{"formula": "MnCo7", "sg": "Cmm2", "case": "+3% [100] uniaxial strain", "xc": "MACE-MPA-0 (machine-learned potential)", "average volume per atom [Å³ per atom]": 11.1}
{"formula": "BeAl", "sg": "P-6m2", "case": "at 2 GPa", "xc": "DFT (LDA)", "lattice constant a [Å]": 2.674, "unit cell dimension c [Å]": 3.916, "density ρ [g/cc]": 2.464, "average distance from each atom to its closest neighbor [Å]": 2.494, "minimum first-shell distance around Be [Å]": 2.494, "first-shell Be bond distance (max.) [Å]": 2.674}
{"formula": "In4Al2B2Sb3As5", "sg": "Pm", "xc": "DFT-r2SCAN", "density ρ [g/cc]": 5.263, "average distance from each atom to its closest neighbor [Å]": 2.381, "lattice constant a [Å]": 7.239, "unit-cell parameter b [Å]": 8.237, "unit cell dimension c [Å]": 7.243, "β (conventional cell) [deg]": 111.4}
{"formula": "B2 TiCu", "sg": "Pm-3m", "xc": "DFT-PBE", "density ρ [g/cc]": 6.298, "average distance from each atom to its closest neighbor [Å]": 2.672, "lattice constant a [Å]": 3.086, "mean Cu-site bond distance (CN = 8) [Å]": 2.672, "measured": "TiCu (amorphous): density = 6.25 g/cm³"}
{"formula": "Zr4CN3", "sg": "R-3m", "case": "(0001) in-plane biaxial strain of +2.4%, no out-of-plane cell relaxation", "xc": "PW91", "calculated E_gap [eV]": 0.00}
{"formula": "ordered W0.5Mo0.5O2", "sg": "Cm", "xc": "PBE+D3(BJ)", "lattice constant a [Å]": 10.09, "unit-cell parameter b [Å]": 2.824, "unit cell dimension c [Å]": 4.892, "density ρ [g/cc]": 8.296, "average distance from each atom to its closest neighbor [Å]": 2.035, "β (conventional cell) [deg]": 99.31}
{"formula": "CdZnPbO4", "sg": "Pmma", "xc": "MACE-MPA-0+D3(BJ) (machine-learned potential)", "arithmetic mean of the Voigt and Reuss shear moduli [GPa]": 37.59, "VRH Young's modulus [GPa]": 102.2, "isotropic Poisson ratio (VRH)": 0.360, "polycrystalline longitudinal elastic wave velocity vl [km/s]": 4.720, "polycrystalline shear wave velocity [km/s]": 2.207, "Debye temperature from elastic constants [K]": 308.4}
{"formula": "Hg2Sb2Te5", "sg": "P-3m1", "case": "(0001) biaxial strain, ε = +1%", "xc": "DFT (LDA)", "remark": "doubtful", "electronic DOS in a window of about ±0.2 eV centered on the Fermi energy [states/eV per atom]": 0.235}
{"formula": "SnGeSi2O8", "sg": "C2", "case": "-1% [100] uniaxial strain", "xc": "rigid-ion Morse (force field)", "strain energy [meV per atom]": 0.151, "axial stress under uniaxial loading (tensile positive) [GPa]": -0.243}
{"formula": "CdHgSeTe", "sg": "R3m", "xc": "Stillinger-Weber (force field)", "average volume per atom [Å³ per atom]": 30.7}
{"formula": "L12 CuNi3", "case": "at 4 GPa", "xc": "DFT-PBEsol", "average electron speed at the Fermi level [10⁵ m/s]": 2.704, "largest atomic spin magnetic moment [μ_B]": 0.481}
{"formula": "Fe2PtNi", "sg": "Cmmm", "xc": "DFT-PBE", "net spin moment [μB/atom]": 1.63}
{"formula": "IrCu2In", "sg": "R3m", "case": "at 2.5 GPa", "xc": "PET-OMat-S (machine-learned potential)", "average volume per atom [Å³ per atom]": 14.5}
{"formula": "HfZrTa2O8", "sg": "Pm", "xc": "SevenNet-0 (machine-learned potential)", "average volume per atom [Å³ per atom]": 11.6}
{"formula": "Hf2Zr5CN6", "sg": "Cm", "case": "(001) biaxial strain, ε = -2.4%", "xc": "PET-OMat-S (machine-learned potential)", "strain energy [meV per atom]": 20.15, "average of the two in-plane principal stresses (tension taken as positive) [GPa]": -11.57}
{"formula": "Sr2BiTaO6", "sg": "Amm2", "xc": "MACE-MPA-0 (machine-learned potential)", "B0 [GPa]": 41}